DFT results

According to DFT-PBE, B1 scandium arsenide has a density of states within about 0.2 eV of the Fermi level of 0.135 states/eV per atom.

At the TPSS level, zinc-blende niobium mononitride (space group F-43m) shows a density of states within about 0.2 eV of the Fermi level of 0.672 states/eV per atom and a mean Fermi velocity of 3.735 10⁵ m/s.